Calculated properties

## TaIr2In [P4/mmm]
PET-OMat-S (machine-learned potential) results
bulk modulus: 196 GPa

## RuNi4Al5 [#123], +1.5% uniaxial strain along [001]
PBEsol results
density of states within about 0.2 eV of the Fermi level: 0.423 states/eV per atom
energy relative to the unstrained cell: 1.286 meV/atom
uniaxial stress, positive in tension: 2.238 GPa

## BaBi2In2O7 [R32]
PBEsol results
computed smallest direct gap: 2.923 eV

## La2NiGaO6 [#12], spins alternating (110) planes
PBEsol results
computed band gap: 0.18 eV

## ordered Hf0.5Zr0.5S1.5Se0.5 [#6]
r2SCAN+D3(BJ) results
volume: 23.2 Å³/atom

## Co2Si [#194]
r2SCAN results
density of states within about 0.2 eV of the Fermi level: 0.748 states/eV per atom

## Ni3Fe [I4/mmm]
HSE06 results
remark: doubtful
energy of formation: -0.20 eV/atom

## CeAs5 [#11]
HSE06 results
computed band gap: 0.00 eV

## LaIn2 [Cmmm]
HSE06 results
density of states within about 0.4 eV of the Fermi level: 0.445 states/eV per atom

## ordered W0.5Mo0.5O3 [#160]
vdW-DF-C09 results
hole mass (harmonic mean over directions): 1.582 m_e

## CsTlAg2Br4 [#23]
PBEsol results
volume: 34.0 Å³/atom

## C6Br6 [#14], +0.75% biaxial strain in the (100) plane
rVV10 results
mean electron mass: 0.54 m_e